{"compound": "orthorhombic molybdenum trioxide", "method": "DFT-LDA", "computed widest DOS gap near the Fermi level EF [eV]": 1.873, "computed highest occupied to lowest unoccupied eigenvalue gap [eV]": 1.873, "observed": "optical gap = 3.05 eV"}